Simulation summary

formula; case; method; remark; result
bare β-Si3N4(0001); "surface Si atom (bonded to H and 3 N; 0.2 Å below the adsorbate-free surface's top heavy atom; Si-N 1.64 to 1.79 Å; one of 2 alike) beside reacted trisilylamine (split into H6NSi3 (on N and Si) and 3 × H (on Si)), coverage 0.67 per nm²"; r2SCAN ΔSCF on r2SCAN+rVV10 geometries; "its lab check passed, but had no case like this; the surface is metastable, as it has a lower form; other products may be lower"; "core-level Si 2p3/2 binding energy (from the vacuum level of the adsorbate-free surface, calibrated to one measured line) 105.84 eV; core-level Si 2p3/2 binding-energy shift (relative to the substrate's own line) -0.97 eV; initial-state part of the Si 2p3/2 shift (relative to the substrate's own line) -1.01 eV; final-state (screening) part of the Si 2p3/2 shift (relative to the substrate's own line) 0.04 eV"
NiSi(010) (clean surface, Pnma indexing, b = shortest axis); "surface Si atom (bonded to 4 Ni and Si, and to N of the adsorbate; 0.2 Å above the adsorbate-free surface's top heavy atom) beside intact adsorbed Ta(NMe2)5, adsorption density 0.44 nm⁻²"; PBEsol ΔSCF on r2SCAN+rVV10 geometries; "its lab check passed, but had no case like this; the thin slab distorts; the surface is metastable, as it has a lower form; at best metastable, as a reacted form is lower"; "core-level Si 2p3/2 binding energy (from the Fermi level, calibrated to one measured line) 100.11 eV; core-level Si 2p3/2 binding-energy shift (relative to the substrate's own line) 0.34 eV"
α-cristobalite SiO2(101) with 2.4 OSiMe3 and 2.4 OH per nm²; "Si atom (in a molecule with no bond to the surface; bonded to 4 O) of intact adsorbed Si(OEt)4, coverage 0.61 per nm²"; PBEsol ΔSCF on r2SCAN+rVV10 geometries; "its lab check passed, but had no case like this; one of several forms of this termination"; "core-level Si 2p3/2 binding energy (from the vacuum level of the adsorbate-free surface, calibrated to one measured line) 107.11 eV; core-level Si 2p3/2 binding-energy shift (relative to the substrate's own line) -0.48 eV"
Si(100)-(2×1) with every dimer capped by one NH2 and one H, the NH2 groups aligned on one side of the row; "surface Si atom (bonded to N and 2 Si, and to F of the adsorbate; 1.7 Å below the adsorbate-free surface's top heavy atom) beside reacted SF6 (split into F4S (with no bond to the surface) and 2 × F (on Si)), adsorption density 0.85 nm⁻²"; r2SCAN ΔSCF on r2SCAN+rVV10 geometries; "its lab check passed, but had no case like this; other products may be lower"; "core-level Si 2p3/2 binding energy (from the vacuum level of the adsorbate-free surface, calibrated to one measured line) 105.02 eV; core-level Si 2p3/2 binding-energy shift (relative to the substrate's own line) 1.77 eV; initial-state part of the Si 2p3/2 shift (relative to the substrate's own line) 1.03 eV; final-state (screening) part of the Si 2p3/2 shift (relative to the substrate's own line) 0.74 eV"